Calculated properties

Co2ZrSe3 [P2_1/m, #11]
functional: r²SCAN+rVV10
volume: 19.8 Å³ per atom